First-principles data

crystal & symmetry & case & functional & remark & surface energy [J/m²] \\
\hline
(110) ordered NaMg$_2$In$_{0.8}$Ga$_{0.2}$Te$_4$ surface & Pmn2$_1$ & - & r²SCAN+rVV10 & may be polar & 0.4 \\
SrCaI4 & P2/c & (100) surface & r²SCAN+rVV10 & - & 0.3 \\
Sc3Mn18Sn19 & C2/m & (001) surface & r2SCAN & - & 0.4 \\
(111) FeCoP surface & F-43m & - & r2SCAN & - & 1.7 \\
(011) Mg$_5$Zn$_{14}$AlO(OH)$_{20}$F$_{19}$ surface & P1 & - & r2SCAN & perhaps lowered by a distortion & 0.7 \\
(10-10) Cu$_6$Si surface & R-3m & - & r2SCAN & - & 1.6 \\
(10-1) Ca$_{11}$LaCd$_{10}$As$_9$Se$_9$ surface & Cm & - & r²SCAN+rVV10 & perhaps lowered by a distortion & 0.8 \\
(02-21) SrSi$_4$O$_9$ surface & P321 & - & r2SCAN & - & 1.3 \\